Within HSE06, the (10-10) surface plane of CuTe2Zr6 (space group P-62m, No. 189) (6.6 Å slab) is found to have a work function of 3.57 eV.

A sheet of Ti2CF2 (space group P-3m1) (1 layer) was studied in r2SCAN, where its work function equals 4.62 eV.

The (010) surface plane of IrTi (space group Cmcm, No. 63) (12.2 Å slab) was studied in LDA, where its work function equals 4.58 eV.

The (110) surface plane of Au4CuGa2 (space group Pbam, No. 55) (10.9 Å slab) was studied in HSE06, where its work function equals 4.78 eV.

Within r2SCAN+SOC, the (11-20) surface plane of CHf2Sb (space group P63/mmc, No. 194) (8.4 Å slab) is found to have a work function of 4.07 eV.

Within r2SCAN, a nanosheet of Hf2Se10VZr2 (space group C2/m, No. 12) (1-layer-thick film) is found to have a work function of 5.89 eV.

The (110) surface of Hf2NiC (space group Cmcm) (6.5 Å film) was studied in PBEsol, where its work function equals 3.35 eV.

Within PBEsol, the (001) surface plane of Co4FeNi7 (space group P-1, No. 2) (6.0 Å slab) is found to have a work function of 5.15 eV.

The (010) surface plane of AuCa3Pt2 (space group Cmmm, No. 65) (14.7 Å slab) was studied in PBEsol, where its work function equals 2.69 eV.

Within HISS, the (10-10) surface plane of BiInO2 (space group P63/mmc, No. 194) (11.6 Å slab) (remark: doubtful) is found to have a work function of 3.71 eV.

A nanosheet of F6InPt (space group C2/m, No. 12) (thickness of 2 layers) was studied in r2SCAN+D3(BJ), where its work function equals 6.40 eV.

The (110) surface plane of Pd4Te (space group P-421c, No. 114) (11.4 Å slab) was studied in HSE06, where its work function equals 4.75 eV.

The (100) surface plane of Cu2Sc2Sn (space group P4/mbm, No. 127) (10.6 Å slab) was studied in r2SCAN, where its work function equals 3.50 eV.

Within HSE03, the (10-11) surface plane of Pd3Rh2 (space group R-3m, No. 166) (9.4 Å slab) is found to have a work function of 4.95 eV.

The (100) surface plane of LaOSe2Te (space group P4/nmm, No. 129) (6.2 Å slab) was studied in BEEF-vdW, where its work function equals 4.81 eV.

Within HSE12s+SOC, the (100) surface of NbMoO4 (space group I-4m2) (7.9 Å film) is found to have a work function of 3.93 eV.